Calculations on Ti₂S₃ (#167) (in the V₂S₃ lattice) with DFT (r2SCAN) yield a mean distance to the closest neighbouring atom of 2.340 Å and a mean distance between the titanium site and the 6 closest atoms of 2.357 Å.

With hybrid DFT (HSE06), we obtain for LiCaSb₂ (#139) (remark: doubtful: it includes the strain energy of another functional's geometry) a formation energy per atom of -0.64 eV atom⁻¹.